Simulation summary

Task: estimate the r2SCAN+rVV10 result for La4S2SbTe (space group Imma, no. 74).
Answer: mean Bader basin volume (La) 23.7 Å³, mean Bader basin volume (Sb) 42.0 Å³, mean Bader basin volume (Te) 41.0 Å³ and mean Bader basin volume (S) 29.2 Å³

Q: What does r2SCAN give for Ba2InPd6Sb (space group R-3m, no. 166)?
A: The mean Bader basin volume (Ba) is 29.4 Å³, the mean Bader basin volume (Pd) is 23.8 Å³, the mean Bader basin volume (In) is 21.5 Å³ and the mean Bader basin volume (Sb) is 23.8 Å³.

Task: estimate the r2SCAN result for Co4Si6Y (space group I-42m, no. 121).
Answer: mean Bader basin volume (Y) 13.5 Å³, mean Bader basin volume (Co) 13.0 Å³ and mean Bader basin volume (Si) 14.0 Å³

Task: estimate the r2SCAN result for BaCaIr2N2 (space group P-4m2).
Answer: mean Bader basin volume (Ba) 24.2 Å³, mean Bader basin volume (Ca) 12.2 Å³, mean Bader basin volume (Ir) 25.2 Å³ and mean Bader basin volume (N) 12.2 Å³

Task: estimate the r2SCAN result for Au4Ca3Ge2 (space group C2/m, no. 12).
Answer: mean Bader basin volume (Ca) 13.6 Å³, mean Bader basin volume (Au) 28.2 Å³ and mean Bader basin volume (Ge) 21.2 Å³

Task: estimate the r2SCAN+U result for ClCoO3Sr2 (space group P2_1/m, no. 11).
Answer: mean Bader basin volume (Sr) 16.4 Å³, mean Bader basin volume (Co) 8.2 Å³, mean Bader basin volume (O) 13.7 Å³ and mean Bader basin volume (Cl) 27.7 Å³

Task: estimate the r2SCAN result for CoIn3Pd12 (space group P4/mmm, no. 123).
Answer: mean Bader basin volume (Co) 11.2 Å³, mean Bader basin volume (Pd) 16.2 Å³ and mean Bader basin volume (In) 14.5 Å³

Q: What does r2SCAN give for Ba2GaIr2 (space group C2/c, no. 15)?
A: The mean Bader basin volume (Ba) is 25.8 Å³, the mean Bader basin volume (Ir) is 27.4 Å³ and the mean Bader basin volume (Ga) is 19.1 Å³.

Task: estimate the r2SCAN result for La5Zn4In (space group P4/mmm).
Answer: mean Bader basin volume (La) 25.9 Å³, mean Bader basin volume (Zn) 27.2 Å³ and mean Bader basin volume (In) 35.1 Å³

Task: estimate the r2SCAN+rVV10 result for Cu2Se4SnSr (space group I222, no. 23).
Answer: mean Bader basin volume (Sr) 20.1 Å³, mean Bader basin volume (Cu) 16.5 Å³, mean Bader basin volume (Sn) 19.2 Å³ and mean Bader basin volume (Se) 31.7 Å³

Q: What does r2SCAN+rVV10 give for Cs2KMg2I7 (space group I4/mmm)?
A: The mean Bader basin volume (Cs) is 40.9 Å³, the mean Bader basin volume (K) is 25.9 Å³, the mean Bader basin volume (Mg) is 6.5 Å³ and the mean Bader basin volume (I) is 52.6 Å³.

Q: What does r2SCAN+rVV10 give for BaSe6Ta2 (space group P-31m, no. 162)?
A: The mean Bader basin volume (Ba) is 29.3 Å³, the mean Bader basin volume (Ta) is 13.4 Å³ and the mean Bader basin volume (Se) is 34.7 Å³.

Task: estimate the r2SCAN result for Ca4In5Mg (space group P4/mmm, no. 123).
Answer: mean Bader basin volume (Ca) 15.5 Å³, mean Bader basin volume (Mg) 8.2 Å³ and mean Bader basin volume (In) 40.1 Å³

Task: estimate the r2SCAN+rVV10 result for Cl5InZn (space group C2/c, no. 15).
Answer: mean Bader basin volume (Zn) 12.8 Å³, mean Bader basin volume (In) 13.7 Å³ and mean Bader basin volume (Cl) 31.2 Å³

Task: estimate the r2SCAN+U result for LiCrGeO4 (space group Imma).
Answer: mean Bader basin volume (Li) 3.1 Å³, mean Bader basin volume (Cr) 7.8 Å³, mean Bader basin volume (Ge) 6.2 Å³ and mean Bader basin volume (O) 13.1 Å³

Q: What does r2SCAN give for Co2In5Sc2Zr2 (space group P2/m, no. 10)?
A: The mean Bader basin volume (Sc) is 12.1 Å³, the mean Bader basin volume (Zr) is 15.6 Å³, the mean Bader basin volume (Co) is 17.9 Å³ and the mean Bader basin volume (In) is 26.5 Å³.

Task: estimate the r2SCAN result for Cu5LaSi3 (space group Cmcm, no. 63).
Answer: mean Bader basin volume (La) 21.9 Å³, mean Bader basin volume (Cu) 13.2 Å³ and mean Bader basin volume (Si) 16.2 Å³

Q: What does r2SCAN+rVV10 give for Br6PuTl (space group R-3, no. 148)?
A: The mean Bader basin volume (Tl) is 33.5 Å³, the mean Bader basin volume (Pu) is 17.9 Å³ and the mean Bader basin volume (Br) is 35.2 Å³.

Q: What does r2SCAN give for BCrMo (space group Pnma, no. 62)?
A: The mean Bader basin volume (Mo) is 13.1 Å³, the mean Bader basin volume (Cr) is 9.4 Å³ and the mean Bader basin volume (B) is 9.5 Å³.

Q: What does r2SCAN give for Ac2O7Pb2 (space group Fd-3m, no. 227)?
A: The mean Bader basin volume (Pb) is 14.6 Å³, the mean Bader basin volume (Ac) is 21.5 Å³ and the mean Bader basin volume (O) is 14.9 Å³.

Q: What does r2SCAN+rVV10 give for Al2Ba3Sb4 (space group Pnma, no. 62)?
A: The mean Bader basin volume (Ba) is 30.1 Å³, the mean Bader basin volume (Al) is 10.7 Å³ and the mean Bader basin volume (Sb) is 49.8 Å³.

Task: estimate the r2SCAN+rVV10 result for C7H8O2S (space group P-1, no. 2).
Answer: mean Bader basin volume (C) 9.3 Å³, mean Bader basin volume (H) 6.1 Å³, mean Bader basin volume (O) 15.4 Å³ and mean Bader basin volume (S) 23.5 Å³

Q: What does r2SCAN give for Ba3Pd4Al7 (space group C2/m)?
A: The mean Bader basin volume (Ba) is 28.1 Å³, the mean Bader basin volume (Pd) is 30.9 Å³ and the mean Bader basin volume (Al) is 16.2 Å³.

Q: What does r2SCAN give for Mg2Ni5ZnB2 (space group P4/mbm)?
A: The mean Bader basin volume (Mg) is 5.1 Å³, the mean Bader basin volume (Ni) is 13.6 Å³, the mean Bader basin volume (Zn) is 12.9 Å³ and the mean Bader basin volume (B) is 8.7 Å³.

Q: What does r2SCAN give for Ag4SbS5 (space group I4/m)?
A: The mean Bader basin volume (Ag) is 17.5 Å³, the mean Bader basin volume (Sb) is 16.7 Å³ and the mean Bader basin volume (S) is 21.3 Å³.

Task: estimate the r2SCAN result for K3O8S2Tl (space group P-3m1, no. 164).
Answer: mean Bader basin volume (K) 20.5 Å³, mean Bader basin volume (Tl) 30.2 Å³, mean Bader basin volume (S) 3.6 Å³ and mean Bader basin volume (O) 17.4 Å³

Task: estimate the r2SCAN+rVV10 result for C14H14Cl2N2O4 (space group P2_1, no. 4).
Answer: mean Bader basin volume (C) 8.6 Å³, mean Bader basin volume (H) 5.8 Å³, mean Bader basin volume (O) 16.5 Å³, mean Bader basin volume (N) 13.0 Å³ and mean Bader basin volume (Cl) 30.2 Å³

Task: estimate the r2SCAN result for BaCu2GeS3Se (space group P1, no. 1).
Answer: mean Bader basin volume (Ba) 27.4 Å³, mean Bader basin volume (Cu) 16.7 Å³, mean Bader basin volume (Ge) 13.3 Å³, mean Bader basin volume (Se) 31.3 Å³ and mean Bader basin volume (S) 28.1 Å³

Q: What does r2SCAN give for Ag7ScZn5 (space group Imm2, no. 44)?
A: The mean Bader basin volume (Sc) is 13.2 Å³, the mean Bader basin volume (Ag) is 18.9 Å³ and the mean Bader basin volume (Zn) is 13.8 Å³.

Q: What does r2SCAN give for Mn3Mo2Si (space group R-3m, no. 166)?
A: The mean Bader basin volume (Mo) is 15.6 Å³, the mean Bader basin volume (Mn) is 11.3 Å³ and the mean Bader basin volume (Si) is 13.9 Å³.

Q: What does r2SCAN give for BaGe7N10 (space group Pc, no. 7)?
A: The mean Bader basin volume (Ba) is 28.2 Å³, the mean Bader basin volume (Ge) is 8.8 Å³ and the mean Bader basin volume (N) is 16.0 Å³.

Q: What does r2SCAN+rVV10 give for Cs2ZrI5Br (space group I4mm)?
A: The mean Bader basin volume (Cs) is 40.0 Å³, the mean Bader basin volume (Zr) is 13.8 Å³, the mean Bader basin volume (I) is 48.9 Å³ and the mean Bader basin volume (Br) is 41.2 Å³.